Nb2AlSn3 [Fdd2] was studied in PET-MAD-S 1.6 (machine-learned potential), where its shear modulus (Hill average) equals 40.88 GPa, its Young's modulus (Hill average) equals 105.9 GPa, its Poisson's ratio (Hill average) equals 0.295, its longitudinal speed of sound in a polycrystal equals 4.411 km/s, its transverse speed of sound in a polycrystal equals 2.377 km/s and its elastic Debye temperature equals 283.0 K.
Within PET-MAD-S 1.6 (machine-learned potential), InGaAlN3 [P3m1] is found to have a shear modulus (Hill average) of 88.10 GPa, a Young's modulus (Hill average) of 226.5 GPa, an elastic constant C11 of 315.6 GPa, an elastic constant C12 of 108.8 GPa, an elastic constant C13 of 88.16 GPa and an elastic constant C33 of 384.6 GPa.
Within SevenNet-l3i5 (machine-learned potential), SnGe4Se5 [C2/m] is found to have a shear modulus (Hill average) of 31.40 GPa, a Young's modulus (Hill average) of 79.22 GPa, a Poisson's ratio (Hill average) of 0.261, a longitudinal speed of sound in a polycrystal of 4.175 km/s, a transverse speed of sound in a polycrystal of 2.373 km/s and an elastic Debye temperature of 272.5 K.
Within PET-OMat-S (machine-learned potential), Ca2CoPdZn [Imm2] is found to have a shear modulus (Hill average) of 25.51 GPa, a Young's modulus (Hill average) of 67.09 GPa, a Poisson's ratio (Hill average) of 0.315, a longitudinal speed of sound in a polycrystal of 4.322 km/s, a transverse speed of sound in a polycrystal of 2.245 km/s and an elastic Debye temperature of 273.8 K.
NbW5Mo [Fmm2] was studied in PET-MAD-S 1.6 (machine-learned potential), where its shear modulus (Hill average) equals 107.2 GPa, its Young's modulus (Hill average) equals 274.5 GPa, its Poisson's ratio (Hill average) equals 0.280, its longitudinal speed of sound in a polycrystal equals 4.653 km/s, its transverse speed of sound in a polycrystal equals 2.571 km/s and its elastic Debye temperature equals 337.0 K.
La2Mn2CGe2 [C2/m] was studied in PET-OMat-S (machine-learned potential), where its shear modulus (Hill average) equals 41.26 GPa, its Young's modulus (Hill average) equals 105.0 GPa, its Poisson's ratio (Hill average) equals 0.273, its longitudinal speed of sound in a polycrystal equals 4.381 km/s, its transverse speed of sound in a polycrystal equals 2.449 km/s and its elastic Debye temperature equals 305.3 K.
La4Pd3Li [Pmm2] was studied in PET-OMAD-S (machine-learned potential), where its shear modulus (Hill average) equals 12.82 GPa, its Young's modulus (Hill average) equals 35.47 GPa, its Poisson's ratio (Hill average) equals 0.384, its longitudinal speed of sound in a polycrystal equals 3.057 km/s, its transverse speed of sound in a polycrystal equals 1.327 km/s and its elastic Debye temperature equals 152.3 K.
Within GFN1-xTB (tight binding), AlW7 [P4/mmm] is found to have a shear modulus (Hill average) of 107.8 GPa, a Young's modulus (Hill average) of 283.4 GPa, an elastic constant C11 of 444.3 GPa, an elastic constant C12 of 104.3 GPa, an elastic constant C13 of 218.3 GPa and an elastic constant C33 of 327.2 GPa.
Within vdW-DF2, In4AlP3Sb2 [I-4m2] is found to have a shear modulus (Hill average) of 23.26 GPa, a Young's modulus (Hill average) of 58.54 GPa, an elastic constant C11 of 74.88 GPa, an elastic constant C12 of 17.36 GPa, an elastic constant C13 of 29.69 GPa and an elastic constant C33 of 60.42 GPa.
Hf3TaBi2As2 [P3m1] was studied in PET-OMAD-S (machine-learned potential), where its shear modulus (Hill average) equals 50.78 GPa, its Young's modulus (Hill average) equals 132.6 GPa, its elastic constant C11 equals 149.9 GPa, its elastic constant C12 equals 85.66 GPa, its elastic constant C13 equals 97.60 GPa and its elastic constant C33 equals 165.9 GPa.
Within MACE-MPA-0 (machine-learned potential), InCu3Se2 [C2/m] is found to have a shear modulus (Hill average) of 14.54 GPa, a Young's modulus (Hill average) of 37.69 GPa, a Poisson's ratio (Hill average) of 0.296, a longitudinal speed of sound in a polycrystal of 2.786 km/s, a transverse speed of sound in a polycrystal of 1.501 km/s and an elastic Debye temperature of 184.2 K.
Within PET-MAD-S 1.6 (machine-learned potential), Sn2Pb3Se3Te2 [R-3m] is found to have a shear modulus (Hill average) of 22.41 GPa, a Young's modulus (Hill average) of 57.43 GPa, an elastic constant C11 of 71.79 GPa, an elastic constant C12 of 23.93 GPa, an elastic constant C13 of 34.90 GPa and an elastic constant C33 of 63.41 GPa.
Within PET-OMat-S (machine-learned potential), In3Ga2AlP6 [Pm] is found to have a shear modulus (Hill average) of 38.35 GPa, a Young's modulus (Hill average) of 96.69 GPa, a Poisson's ratio (Hill average) of 0.261, a Vickers hardness (empirical estimate) of 5.790 GPa, a longitudinal speed of sound in a polycrystal of 5.372 km/s and a transverse speed of sound in a polycrystal of 3.056 km/s.
Within SevenNet-l3i5 (machine-learned potential), Ta5Sb [P2/m] (remark: doubtful: it relaxed to a cell whose proportions differ from the given one's by over 8%) is found to have a shear modulus (Hill average) of 21.36 GPa, a Young's modulus (Hill average) of 61.76 GPa, a Poisson's ratio (Hill average) of 0.446, a longitudinal speed of sound in a polycrystal of 3.800 km/s, a transverse speed of sound in a polycrystal of 1.185 km/s and an elastic Debye temperature of 151.5 K.
Within r²SCAN, NbAs2 [C2/m] (started as C2) is found to have a shear modulus (Hill average) of 97.14 GPa, a Young's modulus (Hill average) of 235.1 GPa, an energy relative to the C2/m structure of 0.00 meV/atom, a Poisson's ratio (Hill average) of 0.210, a longitudinal speed of sound in a polycrystal of 5.985 km/s and a transverse speed of sound in a polycrystal of 3.626 km/s.
Ti2Co2Cu2InAl [P-4m2] was studied in SevenNet-l3i5 (machine-learned potential), where its shear modulus (Hill average) equals 32.63 GPa, its Young's modulus (Hill average) equals 90.91 GPa, its elastic constant C11 equals 196.1 GPa, its elastic constant C12 equals 84.85 GPa, its elastic constant C13 equals 137.7 GPa and its elastic constant C33 equals 178.2 GPa.
Within PET-MAD-S 1.6+D3(BJ) (machine-learned potential), BaAt2 [P-3m1] is found to have a shear modulus (Hill average) of 3.32 GPa, a Young's modulus (Hill average) of 8.82 GPa, an elastic constant C11 of 14.40 GPa, an elastic constant C12 of 6.75 GPa, an elastic constant C13 of 6.43 GPa and an elastic constant C33 of 10.48 GPa.
Within PET-OMat-S (machine-learned potential), AgHgInTe3 [Cc] is found to have a shear modulus (Hill average) of 13.11 GPa, a Young's modulus (Hill average) of 34.77 GPa, a highest zone-centre vibration of the computed cell of 159.7 cm⁻¹, an energy relative to the Cm order with 71% unlike pairs of -1.036 meV/atom, a Poisson's ratio (Hill average) of 0.326 and a longitudinal speed of sound in a polycrystal of 2.853 km/s.
SrMgAl3 [I-4m2] was studied in SevenNet-0 (machine-learned potential), where its shear modulus (Hill average) equals 15.17 GPa, its Young's modulus (Hill average) equals 40.63 GPa, its elastic constant C11 equals 59.20 GPa, its elastic constant C12 equals 26.56 GPa, its elastic constant C13 equals 36.32 GPa and its elastic constant C33 equals 65.62 GPa.
Within PET-MAD-S 1.6 (machine-learned potential), Ba4Ru2SO7 [C2/m] is found to have a shear modulus (Hill average) of 39.18 GPa, a Young's modulus (Hill average) of 103.1 GPa, a Poisson's ratio (Hill average) of 0.316, a longitudinal speed of sound in a polycrystal of 4.742 km/s, a transverse speed of sound in a polycrystal of 2.462 km/s and an elastic Debye temperature of 322.7 K.
Within PET-OMat-S (machine-learned potential), TiNbCo4 [P4_122] is found to have a shear modulus (Hill average) of 104.5 GPa, a Young's modulus (Hill average) of 266.1 GPa, a highest zone-centre vibration of the computed cell of 358.2 cm⁻¹, an energy relative to the F-43m order of 3.934 meV/atom, a Poisson's ratio (Hill average) of 0.273 and a longitudinal speed of sound in a polycrystal of 6.319 km/s.
InSbTe2 [C2/m] was studied in PET-MAD-S 1.6 (machine-learned potential), where its shear modulus (Hill average) equals 8.35 GPa, its Young's modulus (Hill average) equals 22.41 GPa, its Poisson's ratio (Hill average) equals 0.342, its longitudinal speed of sound in a polycrystal equals 2.525 km/s, its transverse speed of sound in a polycrystal equals 1.237 km/s and its elastic Debye temperature equals 123.7 K.
Within MACE-MPA-0 (machine-learned potential), Ga5AlSb3As3 [P3m1] is found to have a shear modulus (Hill average) of 25.76 GPa, a Young's modulus (Hill average) of 66.34 GPa, an elastic constant C11 of 91.31 GPa, an elastic constant C12 of 33.57 GPa, an elastic constant C13 of 28.49 GPa and an elastic constant C33 of 104.7 GPa.
PtFePdNi [P2/m] was studied in SevenNet-0 (machine-learned potential), where its shear modulus (Hill average) equals 48.21 GPa, its Young's modulus (Hill average) equals 130.4 GPa, its Poisson's ratio (Hill average) equals 0.352, its longitudinal speed of sound in a polycrystal equals 4.077 km/s, its transverse speed of sound in a polycrystal equals 1.946 km/s and its elastic Debye temperature equals 273.2 K.
Within MACE-MPA-0 (machine-learned potential), YGaO3 [Pm-3m] is found to have a shear modulus (Hill average) of 93.25 GPa, a Young's modulus (Hill average) of 240.2 GPa, an elastic constant C11 of 318.2 GPa, an elastic constant C12 of 124.1 GPa, an elastic constant C44 of 90.79 GPa and a Poisson's ratio (Hill average) of 0.288.
Cs2CrClBr5 [I4mm] was studied in PET-OMat-S (machine-learned potential), where its shear modulus (Hill average) equals 3.02 GPa, its Young's modulus (Hill average) equals 8.04 GPa, its elastic constant C11 equals 10.80 GPa, its elastic constant C12 equals 6.17 GPa, its elastic constant C13 equals 6.71 GPa and its elastic constant C33 equals 10.75 GPa.
SrCuBr4 [I4/mcm] was studied in SevenNet-0 (machine-learned potential), where its shear modulus (Hill average) equals 6.14 GPa, its Young's modulus (Hill average) equals 17.06 GPa, its elastic constant C11 equals 36.79 GPa, its elastic constant C12 equals 20.32 GPa, its elastic constant C13 equals 17.46 GPa and its elastic constant C33 equals 48.60 GPa.
Within MACE-MPA-0 (machine-learned potential), CoNi3Pd2 [P3m1] is found to have a shear modulus (Hill average) of 72.71 GPa, a Young's modulus (Hill average) of 192.8 GPa, an elastic constant C11 of 311.8 GPa, an elastic constant C12 of 142.6 GPa, an elastic constant C13 of 112.6 GPa and an elastic constant C33 of 304.7 GPa.
Ta5Nb3N8 [Amm2] was studied in MACE-MPA-0 (machine-learned potential), where its shear modulus (Hill average) equals 174.2 GPa, its Young's modulus (Hill average) equals 448.3 GPa, its Poisson's ratio (Hill average) equals 0.286, its longitudinal speed of sound in a polycrystal equals 6.844 km/s, its transverse speed of sound in a polycrystal equals 3.744 km/s and its elastic Debye temperature equals 562.0 K.
Within PET-OMat-S (machine-learned potential), ScInB2O6 [R-3] is found to have a shear modulus (Hill average) of 72.54 GPa, a Young's modulus (Hill average) of 187.7 GPa, an elastic constant C11 of 303.5 GPa, an elastic constant C12 of 117.2 GPa, an elastic constant C13 of 97.61 GPa and an elastic constant C33 of 181.6 GPa.
Zr3N [P6_322] was studied in r²SCAN, where its shear modulus (Hill average) equals 66.04 GPa, its Young's modulus (Hill average) equals 171.5 GPa, its elastic constant C11 equals 227.7 GPa, its elastic constant C12 equals 110.6 GPa, its elastic constant C13 equals 85.35 GPa and its elastic constant C33 equals 256.8 GPa.
Within PET-MAD-S 1.6 (machine-learned potential), Hf5Pt3 [P-4m2] is found to have a shear modulus (Hill average) of 42.06 GPa, a Young's modulus (Hill average) of 115.6 GPa, an elastic constant C11 of 230.5 GPa, an elastic constant C12 of 89.73 GPa, an elastic constant C13 of 112.8 GPa and an elastic constant C33 of 301.2 GPa.